1. Al3Hf (I4/mmm), C(Al) defect, the 2b Al site, D022 structure: RPBE + defect scattering theory (remark: not checked against measurements) orientationally averaged specific residual resistivity (dilute limit) 29.6 μΩ cm per at.%
2. β-ZrF4(100), reaction Zr(CF3COO)3* + F* + CF3COOH(g) → Zr(CF3COO)4* + HF(g) at a top Zr atom (originally bonded to 6 F), 1.54 nm² cell: rev-vdW-DF2//r²SCAN+rVV10 (remark: not checked against measurements; a state may be metastable) ΔE of ligand uptake 0.55 eV
3. a-SiO2 with an OH site density of 4.1 sites/nm², reaction O-H* + Ru(tmm)(CO)3 → O-Ru(CO)3(tmm·H)* (Ru(tmm)(CO)3 = tricarbonyl(trimethylenemethane)ruthenium) at a full inhibitor layer of trimethoxy(phenyl)silane (bound by SiPh(OMe)3 + H* → SiC8H11O2* + CH4O; 2.1 per nm²), 1.45 nm² cell, gas at 10 Pa: transition-state theory on optB88-vdW//r²SCAN+rVV10 (remark: not checked against measurements; one patch of a glass that a learned potential made; the slab has a lower form; with estimated vibrations) activation energy of the reaction from the adsorbed state, from the local Arrhenius slope at 250 °C 1.59 eV, log10(k/s⁻¹) from the adsorbed state at 250 °C -3.4, log10 k_r (reverse reaction, k_r in s⁻¹) at 250 °C 4.1, log10 of the one-way (forward) rate per site in s⁻¹ at 250 °C, with no reverse reaction -9.8
4. 3C-SiC:Ga (F-43m, [Ga] = 3.0×10²¹ cm⁻³, 6.25% of C sites), periodic array of neutral dopants, at the undoped r2SCAN lattice, no spin-orbit coupling: r²SCAN (remark: not checked against measurements; its carriers are neither clearly free nor bound; the valence band edge is ill-defined) computed mean energy of the lowest impurity band in the gap (above the valence band edge) 0.66 eV, computed bottom of the lowest impurity band in the gap (above the valence band edge) 0.46 eV, computed top of the lowest impurity band in the gap (above the valence band edge) 1.37 eV, filling of the lowest impurity band in the gap 98 %, share on Ga of the lowest impurity band in the gap 32 %, share on Ga's neighbors of the lowest impurity band in the gap 27 %
5. CH3C(CH2)C(CH2)CH2(ads) → CH2C(CH2)C(CH2)CH2(ads) + H(ads) on Al-terminated RuAl(100): r²SCAN+rVV10//rev-vdW-DF2 (remark: the same calculation in rev-vdW-DF2 missed its lab check; the barrier may be too low, as DFT didn't follow the whole path) reaction barrier measured from the adsorbed reactant 1.08 eV
6. TaN (tantalum nitride) (P-6m2), free-standing (0001) nanofilm (thickness 2.16 nm), 15 atomic layers, both faces Ta-terminated: r²SCAN (remark: this method missed its lab check on elements' work functions; magnetic here, unlike the bulk, perhaps spuriously) work function 5.14 eV
7. neutral Zn atom interacting with a neutral Tl atom in vacuum, lowest electronic state found, head-on collision, by centre-of-mass energy: scalar-relativistic LDA (remark: not checked against measurements; lacks spin-orbit coupling, which matters here) turning-point distance for a collision energy of 1 eV 2.068 Å, turning-point distance for a collision energy of 3 eV 1.904 Å, turning-point distance for a collision energy of 10 eV 1.666 Å, turning-point distance for a collision energy of 30 eV 1.423 Å, turning-point distance for a collision energy of 100 eV 1.153 Å
8. CHC(O)CHCC(C)CC* → CCC(C)CCHC(C)O* + H* on Ru(10-11): r²SCAN+rVV10//rev-vdW-DF2 (remark: the same calculation in rev-vdW-DF2 missed its lab check) reaction barrier measured from the adsorbed reactant 0.71 eV
9. MgO (magnesium oxide), Gd(Mg) defect, charge +1, no free-carrier scattering, 1e20 defects/cm³: HSE06 (partly with r²SCAN force constants) + T-matrix and Boltzmann transport (remark: the same calculation in r2SCAN missed its lab check on dopants that give free carriers; the defect's scattering is probably a little low) LTC at 300 K with the defect modelled solely by changes in interatomic force constants 44.5 W/mK
10. reaction Ru(acac)2(CO)2(g) + SiH3CH3(g) → RuSi(s) + 7/5 CH2CCCCH2(g) + 6 CO(g) + 36/5 H2(g), acac: acetylacetonate: optB88-vdW//rev-vdW-DF2 (remark: this method missed its lab check, putting depositions too far uphill) ΔE_el for the reaction 13.25 eV, ΔG at 200 °C with each gas at 1 bar 2.94 eV, ΔG at 300 °C with each gas at 1 bar 1.16 eV, ΔG at 400 °C with each gas at 1 bar -0.62 eV
11. the second transition state in the aqueous cleavage of the Si-O bond of Si(OSiH3)3-OH (a cluster model of SiO2) by H2SO4, 3 further explicit waters, etchant at 1 mol/L, its parts already together, associative path; at this point: Si-O breaks and H transfer: B3LYP-D4/C-PCM Si–O_LG distance (LG: leaving group) 2.206 Å, abs(ν_imag) 85 cm^-1
12. an As dangling bond (backed by one Al, one Ga and one In) near the interface of Al2O3 on As-terminated In0.5Ga0.5As(001), 1.1 Å into the In0.5Ga0.5As from interface 1, the upper As-terminated (001) face of In0.5Ga0.5As against Al2O3, total charge +1, reaction: As-H + H in a bond of the channel → bare As + H2: HISS (remark: one path at one site in one model; the bonds that change differ from those named; not checked against measurements) forward reaction barrier 1.62 eV, backward barrier 1.28 eV, reaction energy, ΔE 0.34 eV